First-principles data

monoclinic Rb2AlGaSiGe (Cm, #8)
functional: GGA-PBEsol
bulk modulus: 32 GPa

tetragonal Ta-Ti-Ru compound Ta2Ti2Ru (I4/mmm, #139)
functional: MACE-MPA-0 (machine-learned potential)
shear modulus (Hill average): 56.93 GPa
Young's modulus (Hill average): 151.2 GPa
elastic constant C11: 258.4 GPa
elastic constant C12: 145.4 GPa
elastic constant C13: 108.9 GPa
elastic constant C33: 150.5 GPa

orthorhombic Zr2VSi2Ge (Cmmm, #65)
functional: PBEsol+SOC
density of states within about 0.2 eV of the Fermi level: 0.775 states/eV per atom
largest spin moment on one atom: 0.635 μB
largest orbital moment on one atom, in size: 0.007 μB

rhombohedral Ru-Co-Al compound Ru2CoAl4 (R-3m, #166), +1% uniaxial strain along [11-20]
functional: r²SCAN
lowest optical phonon at the zone centre (negative if imaginary): 104.4 cm⁻¹

orthorhombic Mo-Co compound MoCo2 (Immm, #71), +3% biaxial strain in the (001) plane, other dimensions held
functional: GGA-PBEsol
net moment: 0.44 μB per atom

MgInCu4 (F-43m)
functional: PET-OMat-S (machine-learned potential)
volume: 14.6 Å³ per atom

hexagonal Ta-Cr compound Ta4Cr3 (P6/mmm, #191)
functional: r²SCAN
volume: 15.3 Å³ per atom

orthorhombic magnesium scandium aluminum oxide (MgScAlO4) (Imma, #74)
functional: GGA-PBEsol
highest zone-centre vibration of the computed cell: 676.9 cm⁻¹
energy of mixing from MgAl2O4 and MgSc2O4 in the Fd-3m structure: 48.54 meV/atom